First-principles data

crystal; system; functional; remark; net p-electron spin within the atom's projector augmented-wave sphere [electrons]
m-ZrO2; germanium at the zirconium position paired with an interstitial fluorine atom, charge 0, spin 1/2, about C1 symmetry, nucleus: O with 3 Zr at 2.06 to 2.14 Å, 2.49 Å from the atom with the most spin; DFT-HSE06; a lower, rearranged state exists; 0.030